Simulation summary

Within DFT-PBEsol, BeCd₂O₃ (Imm2) is found to have a lowest optical-branch frequency at the BZ center (negative for an imaginary mode) of 64.50 cm⁻¹.

Within DFT (r2SCAN), AgCuHgSnS₄ (I-4) (+1% biaxial strain parallel to (100)) is found to have a lowest optical-branch frequency at the BZ center (negative for an imaginary mode) of 32.22 cm⁻¹.

Cs₂ScCl₅ (P4/mmm) was studied in DFT (r2SCAN), where its lowest optical-branch frequency at the BZ center (negative for an imaginary mode) equals 41.78 cm⁻¹, its orientationally averaged electronic relative permittivity εr,∞ equals 2.547, its orientationally averaged refractive index in the long-wavelength limit equals 1.596 and its refractive index difference ne − no equals 0.048.

CsLi2BiBr6 (R-3) was studied in r2SCAN+D3(BJ), where its lowest optical-branch frequency at the BZ center (negative for an imaginary mode) equals 31.48 cm⁻¹, its orientationally averaged electronic relative permittivity εr,∞ equals 3.092, its orientationally averaged refractive index in the long-wavelength limit equals 1.758 and its refractive index difference ne − no equals -0.189.

Mg₂CdZn₃Se₆ (P3m1) was studied in MACE-MPA-0+D3(BJ) (machine-learned potential), where its lowest optical-branch frequency at the BZ center (negative for an imaginary mode) equals 21.92 cm⁻¹.

Na₂CsNbO₄ (I-42m) (constrained to the Na₂TlNbO₄ lattice) was studied in DFT (r2SCAN), where its lowest optical-branch frequency at the BZ center (negative for an imaginary mode) equals 90.82 cm⁻¹, its orientationally averaged electronic relative permittivity εr,∞ equals 2.956, its orientationally averaged refractive index in the long-wavelength limit equals 1.719 and its refractive index difference ne − no equals 0.023.

Sc₄As₃Se (Cmmm) was studied in hybrid DFT (HSE06), where its lowest optical-branch frequency at the BZ center (negative for an imaginary mode) equals 105.7 cm⁻¹.

Within GFN1-xTB (tight binding), 3C-silicon carbide (+1% biaxial strain parallel to (111)) is found to have a lowest optical-branch frequency at the BZ center (negative for an imaginary mode) of 664.5 cm⁻¹.

Sn₂AsS (R-3m) (under uniaxial strain of -3.6% in the [11-20] direction, other dimensions fixed) was studied in PET-OMat-S (machine-learned potential), where its lowest optical-branch frequency at the BZ center (negative for an imaginary mode) equals 32.48 cm⁻¹.

Within GFN1-xTB (tight binding), ZrV₃C₄ (Pm-3m) is found to have a lowest optical-branch frequency at the BZ center (negative for an imaginary mode) of 144.5 cm⁻¹.

Within DFT (r2SCAN), BaAg₂TiF₈ (P2/m) (-0.75% biaxial strain parallel to (100)) is found to have a lowest optical-branch frequency at the BZ center (negative for an imaginary mode) of 42.59 cm⁻¹, an orientationally averaged electronic relative permittivity εr,∞ of 2.776 and an orientationally averaged refractive index in the long-wavelength limit of 1.666.

Within SevenNet-0 (machine-learned potential), CdPtNiPb (F-43m) is found to have a lowest optical-branch frequency at the BZ center (negative for an imaginary mode) of 34.53 cm⁻¹.

Within hybrid DFT (HSE06), MnGa2S4 (I-4) (+3% biaxial strain in the (001) plane) is found to have a lowest optical-branch frequency at the BZ center (negative for an imaginary mode) of 106.8 cm⁻¹.

Within MACE-MPA-0 (machine-learned potential), GeSi₁₀C (P3m1) (-0.75% biaxial strain parallel to (11-20)) is found to have a lowest optical-branch frequency at the BZ center (negative for an imaginary mode) of 57.89 cm⁻¹.

KMgAgTe₂ (I-4m2) was studied in DFT (r2SCAN), where its lowest optical-branch frequency at the BZ center (negative for an imaginary mode) equals 45.85 cm⁻¹, its orientation-averaged phonon thermal conductivity at room temperature equals 0.642 W m-1 K-1, its basal-plane (⊥ c) lattice thermal conductivity at room temperature equals 0.736 W m-1 K-1, its c-axis component of the lattice thermal conductivity tensor at room temperature equals 0.452 W m-1 K-1 and its lattice thermal conductivity (κxx + κyy + κzz)/3 at room temperature with one isotope per element equals 0.649 W m-1 K-1.

Within DFT-PBEsol, Ta₂Mo₅ (I4/mmm) is found to have a lowest optical-branch frequency at the BZ center (negative for an imaginary mode) of 76.64 cm⁻¹.

CdGa₄Sb₄Te (R3m) (constrained to the CdGa₄Bi₄Te lattice) was studied in DFT-PBEsol, where its lowest optical-branch frequency at the BZ center (negative for an imaginary mode) equals 28.84 cm⁻¹.

ordered ZnS₀.₅Se₀.₅ (P3m1) (at 4 GPa) was studied in DFT-PBEsol, where its lowest optical-branch frequency at the BZ center (negative for an imaginary mode) equals 53.69 cm⁻¹, its orientation-averaged phonon thermal conductivity at room temperature equals 18.43 W m-1 K-1, its basal-plane (⊥ c) lattice thermal conductivity at room temperature equals 19.08 W m-1 K-1, its c-axis component of the lattice thermal conductivity tensor at room temperature equals 17.13 W m-1 K-1 and its lattice thermal conductivity (κxx + κyy + κzz)/3 at room temperature with one isotope per element equals 19.34 W m-1 K-1.

Within MACE-MPA-0 (machine-learned potential), Ge₆S₅Se (P-3m1) is found to have a lowest optical-branch frequency at the BZ center (negative for an imaginary mode) of -85.43 cm⁻¹.

Within hybrid DFT (HSE06), dicalcium cuprate (Immm) (-1% biaxial strain parallel to (100)) is found to have a lowest optical-branch frequency at the BZ center (negative for an imaginary mode) of 166.0 cm⁻¹.

tungsten(VI) oxytetrachloride (P-1) was studied in r2SCAN+D3(BJ), where its lowest optical-branch frequency at the BZ center (negative for an imaginary mode) equals 38.12 cm⁻¹.

RbK₃Zn₂As₂H₂ (Pm) (under uniaxial strain of -3.6% in the [001] direction, other dimensions fixed) was studied in DFT-PBEsol, where its lowest optical-branch frequency at the BZ center (negative for an imaginary mode) equals 47.43 cm⁻¹, its orientationally averaged electronic relative permittivity εr,∞ equals 6.052 and its orientationally averaged refractive index in the long-wavelength limit equals 2.460.

Al₃PAsSb (C222) ([010] axis strained uniaxially by -2%) was studied in DFT (r2SCAN), where its lowest optical-branch frequency at the BZ center (negative for an imaginary mode) equals 80.85 cm⁻¹, its orientation-averaged phonon thermal conductivity at room temperature equals 30.68 W m-1 K-1 and its lattice thermal conductivity (κxx + κyy + κzz)/3 at room temperature with one isotope per element equals 31.19 W m-1 K-1.

Within PET-OMAD-S+D3(BJ) (machine-learned potential), In₃Ga₂Al₂As₇ (R3m) is found to have a lowest optical-branch frequency at the BZ center (negative for an imaginary mode) of 26.15 cm⁻¹.